Calculated properties

Crystal	Space group	System	Functional	Result
RbCaVCl6	P312	neutral Ca interstitial, 27-atom cell	LAK	net spin moment of the cell 8 μB; largest spin moment on one atom 2.398 μB
platinum diboride (PtB₂)	Pmmn	-	PET-OMAD-S (machine-learned potential)	volume 9.8 Å³ per atom
CoAgCu₅	R3m	(112̄0) face, 3.9 Å film	MACE-MPA-0 (machine-learned potential)	surface energy 1.38 J/m²
InAlS₂	C2	(100) face, 15.0 Å film	DFT-PBEsol	ionization energy 4.74 eV
Rb2KCoH6	Fm-3m	-	r2SCAN+rVV10	computed smallest direct gap 2.389 eV
In₂GaAlS₆	C2/c	(010) face, 7.8 Å film	DFT-PBEsol	electron affinity 5.00 eV
LiScPdSn	F-43m	neutral Sc vacancy, 32-atom cell	DFT-HSE06	computed widest gap near the Fermi level 0.298 eV; computed gap between filled and empty levels 0.000 eV
Fe3Co4Al	P4/mmm	-	DFT-r2SCAN	density of states within about 0.4 eV of the Fermi level 0.222 states/eV per atom; spin polarisation near the Fermi level 30.81 %; largest spin moment on one atom 3.085 μB